Formula; Space group; Case; Method; Remark; Result
BaLaAgSe2S; Cmcm; interstitial H; r²SCAN+rVV10 with HSE06 band edges; -; "(+1/-1) transition level above the valence band 1.49 eV; (+1/-1) transition level below the conduction band 0.82 eV"
tetragonal BKN2Na2 (1 0 0); I4/mmm; terminated by BKN2Na2 over BKN2Na2, from the bulk band edges; DFT-HSE06; -; EA -0.3 eV
Mg2Ge0.943C0.057; Fm-3m; random alloy; DFT-HSE06; -; "computed E_gap with SO coupling 0.46 eV; computed bowing constant of the band gap 0.80 eV"
GeO2; -; Y migration by the vacancy mechanism, rutile, on Ge's site, paired with a vacancy of Ge, charge -5; RPA+ on HSE06's orbitals; "The guest and the vacancy have formal charges of one sign, so they may repel, and be kept together only by the definition; this method missed its lab check"; migration energy within the (1 1 0) plane 2.66 eV
SrErCuS3; Cmcm; (011) surface, ending in Cu over S; DFT-r2SCAN; -; displacement of surface copper atoms away from the middle of the slab -0.28 angstrom
orthorhombic bismuth vanadium tetraoxide; -; substitutional Ni impurity at the vanadium site, in the growth that favours it most; r²SCAN with HSE06 band edges; further charges may be stable; defect formation energy at the valence band maximum (q = -3) 7.38 eV
tetragonal Al7FO16Sr6; I-42d; substitutional Cl impurity at the O site, site 16e at 0.07 0.19 0.31, in the growth that favours it most; r²SCAN with HSE06 band edges; -; "defect formation energy at the valence band maximum (q = +1) -1.57 eV; defect formation energy at the valence band maximum (q = 0) 2.32 eV; defect formation energy at the valence band maximum (q = -1) 6.49 eV"
Hf3Cu4Si2; P-62m; dilute Ga solute; DFT-r2SCAN; it replaces Si; "solution energy E_sol at solute saturation -0.04 eV; volume change ΔV 2.3 Å³ per solute atom"